Calculations on Sn_Zn near the a-Al2O3/a-InGaZn4O7 interface (1.4 Å into the amorphous InGaZn4O7 from interface 2, at a site bonded to 4 O) with HSE06 hybrid DFT (remark: one site in one model; this method missed its lab check) yield an isotropic Sn-119 hyperfine coupling of the atom with the most spin (charge state +1) of -15860.6 MHz.